Computed values

FeRa2GeO6 (P21) by DFT (r2SCAN) -> density 6.22 g/cm³, energy above competing phases 57 meV/atom, cohesive energy 5.10 eV/atom
NiLiSbO4 (Imma) by DFT (r2SCAN) -> density 5.35 g/cm³, energy above competing phases 4 meV/atom, cohesive energy 4.53 eV/atom
Fe2BiF3 (C2) by r²SCAN+U -> density 6.40 g/cm³, energy above competing phases 515 meV/atom
RuCaGeH (P4/nmm) by DFT (r2SCAN) -> density 5.36 g/cm³, energy above competing phases 119 meV/atom, cohesive energy 4.16 eV/atom, states at Fermi level 0.40 per eV per atom
CaAu3 (Pm-3m) by DFT-PBE -> density 12.89 g/cm³, energy above competing phases 92 meV/atom, cohesive energy 3.26 eV/atom, states at Fermi level 0.42 per eV per atom
CoS (R-3m) by DFT (r2SCAN) -> density 5.29 g/cm³, energy above competing phases 163 meV/atom, cohesive energy 4.19 eV/atom, states at Fermi level 0.39 per eV per atom; vs measured: CoS (P63/mmc): cohesive energy 4.1 eV per atom; CoS (phase not stated): density 5.45 g/cm³ (described as amorphous powder)
ZrHgLa2O6 (Pnnm) by DFT (r2SCAN) -> density 6.82 g/cm³, energy above competing phases 76 meV/atom, cohesive energy 6.15 eV/atom
InKRb2H6 (Fm-3m) by DFT (r2SCAN) -> density 3.04 g/cm³, energy above competing phases 28 meV/atom, cohesive energy 2.05 eV/atom